Simulation summary

Compound	Symmetry	Method	Formation energy per atom [eV/atom]
TaNbI6Br2	C2	r2SCAN+rVV10	-0.96